First-principles data

crystal; case; theory; remark; energy to split into adsorbed clusters of 4 and 2 atoms [eV]
Mo_6 adsorbed on pristine β-Si3N4(0001); most stable cluster geometry obtained, surface reaction not included; HSE06+D3(BJ)//r2SCAN+rVV10; "the same calculation in r2SCAN+rVV10 missed its lab check; includes a change of depth between the clusters; the program warned about an electronic state; the surface is metastable, as it has a lower form; the flat form isn't level"; -1.21